First-principles data

Ge3Si2 (space group I-4m2); DFT-LDA; computed widest gap near the Fermi level: 0.390 eV; computed gap between filled and empty levels: 0.390 eV; vs expt.: Si0.4Ge0.6 (alloy, amorphous): optical gap 1.53 eV (film, hydrogenated (about 10 at.% H), E04 gap (absorption 10^4 cm-1), photothermal deflection spectroscopy)
1T-TiS2 (space group P-3m1), Se substituting for S, 1 in 18; HSE06+D3(BJ); substitution energy: 0.4 eV